First-principles data

Task: estimate the r2SCAN+rVV10 result for a lithium substitutional on nickel in wolframite NiWO4 (substitution level 1/4) (remark: not the ground state).
Answer: total spin magnetic moment of the cell 5.001 Bohr magnetons and largest local spin magnetic moment μ_spin 1.494 Bohr magnetons

Q: What does TASK give for Si substituting for O in AgNCO (Cmcm) (8.33% Si)?
A: The total spin magnetic moment of the cell is 1.998 Bohr magnetons and the largest local spin magnetic moment μ_spin is 0.362 Bohr magnetons.

Task: estimate the r2SCAN+D3(BJ) result for a neutral vacancy on the tellurium sublattice in ScTeI (P3m1) (27 atoms per supercell).
Answer: total spin magnetic moment of the cell 2 Bohr magnetons and largest local spin magnetic moment μ_spin 0.281 Bohr magnetons

Task: estimate the DFT (LDA) result for neutral interstitial fluorine in Na3GaF6 (R-3) (30 atoms per supercell).
Answer: total spin magnetic moment of the cell 1 Bohr magnetons and largest local spin magnetic moment μ_spin 0.508 Bohr magnetons

Q: What does DFT-PBEsol give for a manganese substitutional on thallium in NaTlO (Pmmn) (substitution level 1/8)?
A: The total spin magnetic moment of the cell is 4 Bohr magnetons and the largest local spin magnetic moment μ_spin is 3.397 Bohr magnetons.

Q: What does r2SCAN+rVV10 give for a neutral vacancy on the niobium sublattice in KSrNb2O6F (Immm) (44 atoms per supercell)?
A: The total spin magnetic moment of the cell is 1 Bohr magnetons and the largest local spin magnetic moment μ_spin is 0.285 Bohr magnetons.

Task: estimate the DFT (LDA) result for a germanium substitutional on phosphorus in orthorhombic KH2PO4 (substitution level 1/4).
Answer: total spin magnetic moment of the cell 1 Bohr magnetons and largest local spin magnetic moment μ_spin 0.267 Bohr magnetons

Task: estimate the DFT-r2SCAN result for CsLiFeS2 (Cmme).
Answer: total spin magnetic moment of the cell 24 Bohr magnetons and largest local spin magnetic moment μ_spin 3.399 Bohr magnetons